Computed values

[r2SCAN+rVV10] C2H12Cl4N6Zn [P-1]: V_zz(Zn) = 1.81 ×10²¹ V/m², electric field gradient asymmetry η at the zinc nucleus = 0.57, magnitude of C_Q(Zn) = 5.35 MHz, Zn NQR frequency ν_NQR (highest line) = 1.52 MHz